At the DFT-r2SCAN level, trigonal K3Mn2VO8 (P-3m1) shows a maximum spin magnetic moment on a single atom of 2.350 Bohr magnetons.

At the DFT-HSE06 level, Mo2VReS8 (P-6m2) shows a maximum spin magnetic moment on a single atom of 0.930 Bohr magnetons.

At the DFT (LDA) level, cubic Bi2RuAlO6 (Fm-3m) (at 6 gigapascals) (remark: doubtful) shows a maximum spin magnetic moment on a single atom of 0.001 Bohr magnetons.

At the DFT-PBE level, orthorhombic TiNiGe (Pnma) shows a maximum spin magnetic moment on a single atom of 0.000 Bohr magnetons.